{"compound": "La₂Ni₄ZnSi₃ (lanthanum nickel zinc silicide)", "space_group": "#115", "method": "r2SCAN", "elastic constant (C11) [GPa]": 213, "elastic constant (C12) [GPa]": 53.7, "elastic constant (C13) [GPa]": 106, "elastic constant (C33) [GPa]": 169, "elastic constant (C44) [GPa]": 61.9, "elastic constant (C66) [GPa]": 20.7}